RPBE//r2SCAN+rVV10 predicts that the etch step (*O)2Si(OH)2 + HF(g) + NH3(g) → (*O)2SiF(OH) + H2O(g) + NH3(g) (HF replacing OH, with NH3 as the proton's relay) on OH-terminated α-quartz SiO2(0001) (9.7 geminal silanols/nm²) (surface area of 1.44 nm² per cell) (remark: r2SCAN+rVV10 missed its lab check on barriers; a barrierless path may exist; a higher saddle may lie on the way; the saddle covers only a later part of the step; the saddle may be that of another motion) has an activation barrier (from the adsorbed state) of 0.88 eV, a transition-state energy (relative to the separated reactants) of 0.16 eV and an overall barrier (largest rise from any state to a later one, desorption included) of 0.88 eV.